Formula; Case; Functional; Remark; Result
clean W(110) surface; "surface W atom (bonded to H and 10 W, and to C and Ga of the adsorbate; 0.1 Å above the adsorbate-free surface's top heavy atom; one of 2 alike) beside intact adsorbed GaMe3, coverage 0.88 per nm²"; RPBE ΔSCF on r2SCAN+rVV10 geometries; "its lab check passed, but had no case like this; at best metastable, as a reacted form is lower"; "W 4f7/2 binding energy (referenced to the Fermi level, calibrated to one measured line) 31.32 eV; W 4f7/2 CLS relative to the substrate component -0.08 eV"
clean Al(111) surface; W atom (bonded to 5 Cl, and to 4 Al of the surface) of intact adsorbed WCl5, coverage 0.91 per nm²; PBEsol ΔSCF on r2SCAN+rVV10 geometries; "its lab check passed, but had no case like this; may be in another magnetic state; its calibration, in a metal, may not carry over; less sure for a transition metal in a compound"; W 4f7/2 binding energy (referenced to the Fermi level, calibrated to one measured line) 31.55 eV
clean (10-10) surface of GaN; W atom (bonded to 6 C, and to Ga of the surface) of intact adsorbed W(CO)6, coverage 1.01 per nm²; r2SCAN ΔSCF on r2SCAN+rVV10 geometries; "its lab check passed, but had no case like this; its calibration, in a metal, may not carry over; at best metastable, as a reacted form is lower; less sure for a transition metal in a compound"; W 4f7/2 core ionization energy (relative to the vacuum level of the surface with no adsorbate, calibrated using one experimental peak) 37.22 eV
AlN(0001), with three F for every four top Al atoms; W atom (bonded to 6 F, and to F of the surface) of intact adsorbed WF6, coverage 1.00 per nm²; r2SCAN ΔSCF on r2SCAN+rVV10 geometries; "its lab check passed, but had no case like this; the slab has an unscreened polarization field; the slab's own field lowers the top's lines by roughly 0.55 eV against the substrate's; its calibration, in a metal, may not carry over; a bond of the surface opens; less sure, as electrons probably drifted into a level that the hole pulls down; functionals disagree widely; less sure for a transition metal in a compound"; W 4f7/2 core ionization energy (relative to the vacuum level of the surface with no adsorbate, calibrated using one experimental peak) 44.91 eV